[r2SCAN] trigonal LiY in P-3m1: enthalpy of formation = 0.10 eV/atom
[r²SCAN+U] monoclinic MnRhZrO₅ in P2₁/c: enthalpy of formation = -2.35 eV/atom
[r2SCAN] monoclinic WMo₂N in C2/m: enthalpy of formation = -0.19 eV/atom
[r2SCAN] orthorhombic YInW₂N₆ in Pmmm: enthalpy of formation = -0.51 eV/atom
[r²SCAN+rVV10] monoclinic CoAu₂Mo₂Te₅ in P2₁/m: enthalpy of formation = -0.14 eV/atom
[r2SCAN] tetragonal SnSi₅ in I-4m2: enthalpy of formation = 0.06 eV/atom
[r²SCAN+U] orthorhombic Zn₂WO₄ in C222₁: enthalpy of formation = -1.77 eV/atom
[r2SCAN] monoclinic BAsO₃Se in P2₁: enthalpy of formation = -1.57 eV/atom
[r²SCAN+rVV10] AlSe in P63/mmc: enthalpy of formation = -0.82 eV/atom
[r2SCAN] orthorhombic Nb₅B₃ in Cmcm: enthalpy of formation = -0.63 eV/atom
[r²SCAN+rVV10] In5BiSe in P3m1: enthalpy of formation = -0.15 eV/atom
[r2SCAN] tetragonal Ba₂InF₇ in P4/mbm: enthalpy of formation = -3.57 eV/atom